Task: estimate the HSE06 on r2SCAN+rVV10 geometries result for polar orthorhombic HfO2 (space group 29) with cation-site Y at 6.25% and compensating O vacancies on 1.56% of the O sublattice (coherent with the (111) plane of the polar phase at -3% biaxial strain, in its own most stable orientation, one SQS supercell (Hf30Y2O63)) (remark: not checked against measurements).
Answer: relative energy with respect to the ferroelectric Pca2_1 film -5.6 meV per formula unit